A Cl atom (bonded to Al, and to Ti of the surface) of intact adsorbed AlMe2Cl on clean anatase TiO$_2$(101) (coverage 0.86 per nm²) was studied in PBEsol ΔSCF on r2SCAN+rVV10 geometries (remark: not checked against measurements), where its core-level Cl 2p3/2 binding-energy shift (relative to Cl bonded to Al in gaseous AlMe2Cl) equals -1.38 eV.
Within r²SCAN, P substituting for Al at the coincidence interface of Al3Sc(111) with Ti-terminated TiN(111) (one solute atom per 0.87 nm², matched at 1:4 surface cells, rotated by 0°, TiN strained by -3.4% and -3.4%) (remark: this method missed its lab check; an idealized interface, with no sites tried inside the TiN; the conductor would break within itself first) is found to have a Rice-Wang change in the work of separation per solute atom (negative if embrittling) (solute on the TiN fracture surface) of -0.60 eV and a change in the work of separation per area (solute on the TiN fracture surface) of -0.11 J/m².
Within r²SCAN, an In atom (bonded to 6 O; to 5 O without the defect; 3.38 Å from the defect) at an O vacancy holding two H (charge +2; as one H on metal and a hydroxyl; the missing O was bonded to 1 In and 2 Zn; nearest metals Zn at 1.7 Å, In at 2.1 Å, Zn at 2.5 Å, In at 3.4 Å and In at 3.5 Å) in In-Zn-O in the amorphous phase (In:Zn at. ratio 2:1) (remark: not checked against measurements; a learned potential made the glass; without the cell's charged background, about 0.2 eV higher per unit of positive charge; with the core hole its sign may differ) is found to have an initial-state In 1s binding-energy shift (relative to its element's mean in the defect-free film) of 0.47 eV and an initial-state In 1s binding-energy shift (relative to the same atom without the defect) of 0.05 eV.
The etch step (*N)(*O)2Si(NH2) + HF(g) + NH3(g) → (*O)2SiF(NH2) + *NH + NH3(g) (HF breaking the Si-N back bond, with NH3 as the proton's relay) on a-Si$_2$N$_2$O (1.7 NH$_2$ nm⁻², 3.4 OH nm⁻², 3.4 NH nm⁻²) (at the Si that starts bonded to O at 1.63, O at 1.64, N at 1.71 and N at 1.72 Å, whose 1.72 Å bond breaks, 1.18 nm² cell) was studied in r2SCAN+rVV10 (remark: one patch of a glass that a learned potential made; one site of one small amorphous model; the surface is metastable, as it has a lower form), where its zero-point correction to the transition-state energy (relative to the separated reactants) equals 0.13 eV.
The band of the O-H stretch of weakly hydrogen-bonded OH bonded to Si (the lower in wavenumber of 2 such; one mode per cell) at the reacting site before the step O-SiMe3* + ZrCl4 → O-ZrCl3* + SiMe3Cl (earlier: SiMe3(NMe2) binds at O-H and loses NMe2 as HNMe2) on α-cristobalite SiO$_2$(101) surface with 4.9 single silanol groups per nm² (1.6 nm² cell) was studied in r2SCAN+rVV10 (remark: such values missed their lab check in r2SCAN+rVV10), where its harmonic wavenumber equals 3696 cm-1 and its harmonic wavenumber with D in place of H equals 2692 cm-1.
Within PBEsol on HSE06 geometries, vanadium (V, which isn't a vacancy) on Si's site in beta-Si3N4 (space group P63/m) (charge -1, spin 1, about Cs symmetry, nucleus: Si with 4 N at 1.68 to 1.74 Å, 3.07 Å from the atom with the most spin) (remark: the isotropic part lacks core polarization) is found to have an isotropic ²⁹Si hyperfine coupling a of -8.91 MHz and an axial ²⁹Si hyperfine coupling b (A∥ = a + 2b) of -0.74 MHz.
Within RPBE, ZrN (zirconium mononitride) (space group Fm-3m) (in tension along [210], other stresses relaxed) (remark: the same calculation in r2SCAN missed its lab check) is found to have an ideal tensile strength (first peak of the true stress) of 27.6 GPa.
Within ωB97X-D3(BJ), gaseous Se(NEtMe)2 (name: bis(ethylmethylamido)selenium) is found to have a Se-N distance (center to ligand) of 1.820 Å and a N-Se-N angle of 108 degrees.
Within LAK on r2SCAN geometries, a Ga atom (with a share of the trapped electrons; neighbours O at 1.89, 1.90 and 2.06 Å; nearest metal Zn at 2.42 Å; 3.33 Å from the defect) at interstitial H (charge -1; as a hydroxyl; nearest metals Ga at 2.4 Å, Zn at 2.4 Å, Zn at 2.8 Å, Zn at 3.0 Å and Zn at 3.1 Å) in Ga-Zn-O in the amorphous phase (Ga:Zn at. ratio 1:5) (remark: such values missed their lab check; a learned potential made the glass; metals trap two of the electrons, and in HSE06 such forms are almost never as stable as charge +1; includes a lasting rearrangement of the glass) is found to have a quadrupole coupling C_Q of ⁷¹Ga of 24.6 MHz and a field-gradient asymmetry η of 0.79.
Within r2SCAN ΔSCF on r2SCAN+rVV10 geometries, a surface Ru atom (bonded to 9 Ru, and to 2 C of the adsorbate; 0.1 Å above the adsorbate-free surface's top heavy atom; one of 2 alike) beside intact adsorbed CpH on clean (0001) surface of ruthenium (coverage 0.99 per nm²) (remark: its lab check passed, but had no case like this) is found to have a core-level Ru 3d5/2 binding energy (from the Fermi level, calibrated to one measured line) of 279.71 eV, a core-level Ru 3d5/2 binding-energy shift (relative to the substrate's own line) of -0.29 eV, an initial-state part of the Ru 3d5/2 shift (relative to the substrate's own line) of -0.32 eV and a final-state (screening) part of the Ru 3d5/2 shift (relative to the substrate's own line) of 0.03 eV.
An O atom (neighbours Ga at 1.88 Å (which has 4 O), Zn at 2.00 Å (4 O), Zn at 2.06 Å (4 O), In at 2.37 Å (7 O)) in non-crystalline In–Ga–Zn oxide with [In]:[Ga]:[Zn] = 1:2:1 (defect-free, quenched sample 5, 1 eV broadening, energy scale calibrated to ZnO's measured peak) was studied in LAK with a full core hole on r2SCAN geometries (remark: not checked against measurements; a learned potential made the glass), where its peak cross-section of the O K-edge absorption (1st of 3 peaks) equals 1.08 Mb, its peak cross-section of the O K-edge absorption (2nd of 3 peaks) equals 1.13 Mb and its peak cross-section of the O K-edge absorption (3rd of 3 peaks) equals 0.40 Mb.
The fluorine-indium pair (F$_{O}$–In$_{Hf}$) in baddeleyite-type hafnia (charge +1, spin 1/2, on the O site with 3 Hf at a mean 2.08 Å, about C1 symmetry, nucleus: O with 2 Hf at 2.04 to 2.10 Å and 1 In at 2.09 Å, 2.81 Å from the atom with the most spin) was studied in HSE06, where its isotropic ¹⁷O hyperfine coupling a equals -4.45 MHz, its axial ¹⁷O hyperfine coupling b (A∥ = a + 2b) equals -5.00 MHz, its quadrupole coupling eQVzz/h of ¹⁷O equals -2.50 MHz, its field-gradient asymmetry η equals 0.45, its net spin on the atom (in its Voronoi cell) equals 0.026 electrons and its net s spin on the atom (in its PAW sphere) equals 0.001 electrons.
Within r2SCAN+rVV10, Cl/Pd(111) with 11.4 Cl atoms nm⁻² adsorbed on the originally clean surface (0.79 nm² cell) (remark: a rebuilt layer, which a real surface needn't reach; its electronic state is in doubt; r2SCAN+rVV10's magnetism here may be an artefact) is found to have a number of broken back bonds in the cell of 16.
Within r²SCAN, an O atom (bonded to 2 In and 2 Zn; 3.36 Å from the defect) at an O vacancy with one H 3.7 Å away (charge +1; as H on metal; the missing O was bonded to 3 In and 1 Zn; the metals nearest to the vacant site are Zn at 1.6 Å, In at 2.1 Å, In at 2.6 Å, Zn at 3.0 Å and In at 3.0 Å) in non-crystalline In–Ga–Zn oxide with [In]:[Ga]:[Zn] = 5:1:3 (remark: not checked against measurements; a learned potential made the glass; without the cell's charged background, about 0.2 eV higher per unit of positive charge; with the core hole its sign may differ) is found to have an initial-state O 1s binding-energy shift (relative to its element's mean in the defect-free film) of 0.05 eV and an initial-state O 1s binding-energy shift (relative to the same atom without the defect) of -0.02 eV.
an individual Bi atom on an uncovered TaC(100) substrate was studied in r2SCAN+rVV10, where its distance to the nearest C atom (at its lowest site) equals 2.28 Å, its height above the clean surface's outermost atom (at its lowest site) equals 2.15 Å, its Bader charge (at its lowest site) equals -0.11 e and its magnitude of its Hirshfeld spin moment (at its lowest site) equals 0.00 μB.
AlN (10-10) slab with every top Al bonded to one F and every top N to one H, after 2.2 N/nm² were exchanged, each N for 3 F (0.93 nm² cell) was studied in r2SCAN+rVV10 (remark: a rebuilt layer, which a real surface needn't reach), where its shift of the vacuum level from the unmodified surface (against the potential deep in the slab) equals 0.26 eV.